{"compound": "amorphous InGaZnO4 quenched at 3 K/ps", "system": "O atom (bonded to 2 In and 1 Ga; to 2 In and 2 Ga without the defect; 2.62 Å from the defect) at an O vacancy (charge 0; the missing O was bonded to 3 Ga; nearest metals Ga at 1.7 Å, Ga at 1.9 Å, Ga at 2.4 Å, Ga at 2.8 Å and Zn at 3.3 Å)", "method": "LAK on r2SCAN geometries", "remark": "such values missed their lab check; a learned potential made the glass", "¹⁷O quadrupole coupling C_Q (eQV_zz/h) [MHz]": 3.38}
{"compound": "pristine RuAl(110)", "system": "surface Ru atom (bonded to H, 6 Al and 4 Ru; level with the adsorbate-free surface's top heavy atom; one of 2 alike) beside intact adsorbed Al(NMe2)3, adsorption density 1.00 nm⁻²", "method": "RPBE ΔSCF on r2SCAN+rVV10 geometries", "remark": "its lab check passed, but had no case like this; its calibration, in a metal, may not carry over", "Ru 3d5/2 BE (vs. EF, one-point calibration to experiment) [eV]": 278.63}
{"compound": "a-GaZnO (Ga:Zn = 2:1)", "system": "H atom (neighbours Ga at 1.74 Å (which has 4 O), Ga at 1.78 Å (4 O); nearest O at 2.50 and 2.57 Å) at an O vacancy holding two H (charge +2; as one H on metal and a hydroxyl; the missing O was bonded to 3 Ga; nearest metals Ga at 1.6 Å, Ga at 2.0 Å, Ga at 2.7 Å, Ga at 3.4 Å and Ga at 3.4 Å)", "method": "HSE06 on r2SCAN geometries", "remark": "such values missed their lab check, which had only other elements; a learned potential made the glass; includes a lasting rearrangement of the glass", "nuclear quadrupole coupling constant C_Q of ²H [MHz]": 0.066, "electric field gradient asymmetry parameter": 0.22}
{"compound": "elementary step CH2CH* + O* → C2H2* + OH* on Ru(10-15)", "method": "harmonic transition-state theory on rev-vdW-DF2", "remark": "this method missed its lab check on barriers", "base-10 logarithm of the per-site forward rate constant in s⁻¹ at 200 °C and unit coverages": -0.7, "base-10 logarithm of the per-site forward rate constant in s⁻¹ at 300 °C and unit coverages": 1.7, "base-10 logarithm of the per-site forward rate constant in s⁻¹ at 400 °C and unit coverages": 3.5, "log10(k_rev/s⁻¹) at 300 °C, per site at unit coverages": -0.4}
{"compound": "gaseous SiBrI3⁺", "system": "doublet, rearranged, cation of: bromotriiodosilane", "method": "ωB97X-D3(BJ)", "zero-point energy correction [eV]": 0.125, "lowest harmonic wavenumber ν̃_min [cm-1]": 56, "highest ν_harm [cm-1]": 548}
{"compound": "the reaction Pt(CH2CHCH2)* → Pt* + CH2CHCH2* on Si-terminated PtSi(011) (axes b < a < c)", "method": "harmonic transition-state theory on rev-vdW-DF2", "remark": "this method missed its lab check on barriers", "log10 of the forward rate constant in s⁻¹ at 200 °C": 7.4, "log10 of the forward rate constant in s⁻¹ at 300 °C": 8.3, "log10 of the forward rate constant in s⁻¹ at 400 °C": 8.8, "log10(k_rev/s⁻¹) at 300 °C, per site at unit coverages": 11.8}
{"compound": "a-SiO2 with an OH site density of 4.1 sites/nm²", "system": "reaction O-H* + MoOF4 → O-MoOF3* + HF at a full inhibitor layer of bis(dimethylamino)dimethylsilane (bound by SiMe2(NMe2)2 + H* → SiC4H12N* + C2H7N; 2.1 per nm²), less one molecule per cell,, A = 1.45 nm², P = 10 Pa", "method": "transition-state theory on r2SCAN+rVV10", "remark": "not checked against measurements; one patch of a glass that a learned potential made; the reference layer relaxed to a lower form; the slab has a lower form; with estimated vibrations", "log10 kr (reverse reaction, kr in s⁻¹) at 400 °C": 11.0, "Arrhenius desorption energy E_des of the gaseous product, T = 400 °C [eV]": 0.53, "log10(ν_des / s⁻¹) of the gaseous product at 400 °C": 15.1, "log10 k in s⁻¹ for the product desorption step at 400 °C": 11.2, "base-10 logarithm of the reactive sticking coefficient, 400 °C": -4.3}
{"compound": "RhF5", "space_group": "P21/c, monoclinic", "method": "r2SCAN+rVV10//rev-vdW-DF2", "remark": "open d shells are described poorly without a U; only collinear orders in a small cell were searched", "total magnetic moment per formula unit [μB]": 2, "maximum local moment m_max [μB]": 1.18}
{"compound": "Ru in place of one N atom 4.3 Å below the TiN(100) surface", "method": "rev-vdW-DF2", "height of the ruthenium atom over the uppermost atoms of the pristine surface [angstrom]": -4.16, "off-site displacement of Ru [angstrom]": 0.13, "nearest-neighbor Ru–Ti distance [angstrom]": 2.28, "net Bader charge of Ru [e]": -1.17, "Δr_max (host atoms) [angstrom]": 0.39}
{"compound": "wurtzite CoO(0001) with 5.7 bridging OH per nm² (a model of native cobalt oxide)", "system": "reaction HfCl4 → HfCl3* + Cl* at a full inhibitor layer of aniline (bound by aniline + OH* → C6H6N* + H2O; 3.6 per nm²), less one molecule per cell,, A = 1.40 nm², P = 10 Pa", "method": "transition-state theory on rev-vdW-DF2//r2SCAN+rVV10", "remark": "not checked against measurements; this method nearly closes the oxide's gap; with estimated vibrations", "log10(k/s⁻¹) from the adsorbed state at 250 °C": 11.3}
{"compound": "HF-mediated Ga–P bond scission in the GaP model cluster Ga(OH)2(H2O)-PH2 in water", "system": "no further explicit waters, etchant at 1 mol/L, a path on which the metal first binds the new group", "method": "r2SCAN-D4/SMD//B3LYP-D4", "remark": "this method missed its lab check; includes the metal's uptake of water; the metal may hold too few waters", "reactant-complex free energy at 25 °C, referenced to the free reactants [kJ/mol]": -23.3, "first transition-state free energy with respect to infinitely separated reactants (gallium–fluorine bond formation and hydrogen transfer, 25 °C) [kJ/mol]": 9.0, "relative Gibbs energy of intermediate 1 (bond intact, new group other than H2O on the metal center, 25 °C, separated reactants = 0) [kJ/mol]": -46.6, "relative Gibbs energy of TS2 (2 H transfers, 25 °C, separated reactants = 0) [kJ/mol]": 16.4, "ΔG(IM2) relative to isolated reactants (bond unbroken, new metal-bound group other than H₂O, T = 25 °C) [kJ/mol]": -30.8, "ΔG‡ for Ga-P bond cleavage via TS3 measured from the separated reactants at 25 °C [kJ/mol]": -5.0}
{"compound": "3C-SiC", "space_group": "F-43m", "system": "Li on Si's site", "method": "DD-RSH-CAM", "nearest-neighbor Li-C distance (charge state +1) [angstrom]": 2.09, "magnitude of the Li displacement from its lattice site for defect charge +1 [angstrom]": 0.09, "nearest-neighbor Li-C distance (charge state 0) [angstrom]": 2.08, "magnitude of the Li displacement from its lattice site for defect charge 0 [angstrom]": 0.01, "nearest-neighbor Li-C distance (charge state -1) [angstrom]": 1.99, "magnitude of the Li displacement from its lattice site for defect charge -1 [angstrom]": 0.06}
{"compound": "Ti(CH3C(CH2)CH3)(CH3)Cl2(ads) on Al3Ti(110) (Al termination)", "method": "rev-vdW-DF2", "remark": "this method missed its lab check", "ΔE_form (ref. Ti(s), CH4(g), HCl(g), H2(g)) [eV]": -0.75}
{"compound": "Si-C cleavage by NH2O⁻(aq) in Si(OH)3-CH2SiH3 (cluster model for SiC or SiCO)", "system": "3 additional explicit H₂O, etchant at 1 mol L⁻¹, associative reaction path", "method": "ωB97M-V/SMD//B3LYP-D4", "remark": "this method missed its lab check; the change with temperature is unreliable; B3LYP-D4 and ωB97M-V disagree, so the saddle may be misplaced", "ΔG‡ at 80 °C (maximum rise in G from the reactants or any prior minimum) [kJ/mol]": 125.9, "log₁₀(k_TST/s⁻¹) per bond (80 °C, [etchant] = 1 M)": -5.7}
{"compound": "SiH3Br adsorbed on Si-terminated ZrSi2(021) (axes c < a < b)", "method": "rev-vdW-DF2", "remark": "this method missed its lab check", "Ead (negative = bound) [eV]": -0.53, "formation energy taking SiH4(g), HBr(g) and H2(g) as reference states [eV]": -1.27}
{"compound": "the gas-phase dissociation GaH3(thf) → GaH3 + THF", "system": "thf: tetrahydrofuran", "method": "ωB97M-V//ωB97X-D3(BJ)", "remark": "not checked against measurements", "0 K bond dissociation energy [eV]": 0.70}
{"compound": "Ta(NtBu)(NEt2)3 adsorbed on amorphous HfO2 with 6.7 OH per nm²", "system": "intact molecule, surface coverage 0.42 nm^-2", "method": "rev-vdW-DF2//r2SCAN+rVV10", "remark": "not checked against measurements; one small patch, and a learned potential made the glass; at best metastable, as a reacted form is lower in r2SCAN+rVV10", "energy of adsorption, negative when adsorption is favorable [eV]": -1.20}
{"compound": "amorphous In-Zn oxide (In:Zn = 1:1)", "system": "O atom (of a hydroxyl; neighbours In at 2.15 Å (which has 6 O), In at 2.24 Å (5 O), In at 2.36 Å (6 O); H at 1.065 Å; 1.06 Å from the defect) at interstitial H (charge +1; as a hydroxyl; nearest metals In at 2.6 Å, In at 2.6 Å, In at 2.7 Å, In at 2.8 Å and In at 2.8 Å)", "method": "r2SCAN with half a core hole", "remark": "such values missed their lab check; a learned potential made the glass; includes a lasting rearrangement of the glass", "E_onset(with defect) − E_onset(without defect) for the same atom's O K-edge absorption [eV]": 1.00, "shift of the intensity-weighted mean energy of the O K-edge absorption vs. the same atom with the defect absent [eV]": 1.10}
{"compound": "the aqueous oxidation of the Ge-H bond of GeH(GeH3)F-H (a cluster model of germanium) by peracetic acid", "system": "3 further explicit waters, etchant at 1 mol/L, multistep oxidation", "method": "LC-ωPBE-D3(BJ)/SMD//B3LYP-D4", "remark": "this method missed its lab check", "reactant-complex free energy at 25 °C, referenced to the free reactants [kJ/mol]": 22.6, "relative Gibbs energy of the intermediate adduct (25 °C, separated reactants taken as zero) [kJ/mol]": 25.2, "Gibbs energy of the second transition state relative to the separated reactants (Ge-O forms, H-O forms, Ge-H breaks and O-O breaks, 25 °C) [kJ/mol]": 156.2, "Gibbs energy ΔG of the post-reactive complex relative to the reactants at infinite separation (25 °C) [kJ/mol]": -362.2}
{"compound": "free-standing (001) slab of tetragonal (P42/nmc) ZrO2 with 8 cation layers", "system": "2 adsorbed H2O per face per 26 Å² surface unit cell, indices based on a 3.6 × 3.6 × 5.2 Å unit cell", "method": "HSE06 on r2SCAN+rVV10 geometries", "remark": "not checked against measurements; it may have no barrier to the lower form; sensitive to the arrangement of H; only metastable; the k-mesh can miss a band edge", "IP (average of both sides) [eV]": 7.33, "χ (mean of both faces) [eV]": 1.78, "computed energy gap (counting any surface states) [eV]": 5.54}
{"compound": "gaseous MoO⁻", "system": "quartet, anion of: molybdenum monoxide", "method": "PBE0-D3(BJ)//ωB97X-D3(BJ)", "remark": "a ground state's spin is unsure", "Eel(S = 5/2) − Eel(S = 3/2) [eV]": -0.10}
{"compound": "gaseous SiF3(OEt)", "system": "name: ethoxytrifluorosilane", "method": "PBE0-D3(BJ)//ωB97X-D3(BJ)", "remark": "not checked against measurements; the ion is at best metastable", "anion VDE [eV]": 1.82}
{"compound": "acidic In–As hydrolysis (cluster: InCl2(H2O)-AsH2, model for: InAs, etchant: aq. H3O⁺)", "system": "hydrolysis reaction, 3 additional explicit waters, etchant concentration 1 mol/L", "method": "r2SCAN-D4/SMD//B3LYP-D4", "remark": "this method missed its lab check; the metal has fewer neighbors than in many solids, so may react far more easily than its film; the metal may hold too few waters; ωB97M-V's barriers on metals are below measured ones", "ΔG‡ at 25 °C (maximum rise in G from the reactants or any prior minimum) [kJ/mol]": 65.2, "log₁₀(k_TST/s⁻¹) per bond (25 °C, [etchant] = 1 M)": 1.4}
{"compound": "interstitial O in amorphous In-Ga-O with an In/Ga atomic ratio of 3/1", "system": "incorporated as peroxide when the defect charge is 0, one O forming bonds of 2.20 and 2.24 Å to In, the other of 1.89 Å to Ga and 2.14 Å to In", "method": "DD-PBE0", "remark": "a learned potential made the glass; not checked against measurements, and a related check on crystals missed; a single hole may be bound too weakly; one site in one model", "transition level ε(0/−) measured down from the CBM [eV]": 0.63, "transition level ε(−/2−) measured down from the CBM [eV]": 1.13, "transition level ε(0/−) measured from the VBM [eV]": 2.38, "transition level ε(−/2−) measured from the VBM [eV]": 1.87}